Calculated properties

With DD-PBE0+SOC, we obtain for Al2 Ga2 In3 P7 (I-4m2) (constrained to the In3Ga2Al2As7 lattice) a calculated E_g of 1.2 eV.
Calculations on Be2 N3 Sb1 (Cmc21) (constrained to the Be2PN3 lattice) with GW (G0W0 from r2SCAN) yield a calculated E_g of 4.1 eV.
With LDA, we obtain for Al1 Br1 F1 I1 (R3m) (constrained to the ScFBrI lattice) a calculated E_g of 1.2 eV.
With LDA+SOC, we obtain for Fe4 Sc1 Ti1 (F-43m) (remark: doubtful) a calculated E_g of 0.0 eV.
Calculations on Cl6 Cs1 Fr2 K3 (C2/m) with HSEsol+SOC yield a calculated E_g of 5.7 eV.
Calculations on Cd4 Ge1 O8 Sn1 (C2/m) with HSE06 yield a calculated E_g of 1.8 eV.
Calculations on Al2 C1 O1 (I-42d) with PBEsol yield a calculated E_g of 1.8 eV.
Calculations on Al2 As2 In3 N3 (R3m) with r2SCAN-L yield a calculated E_g of 0.0 eV.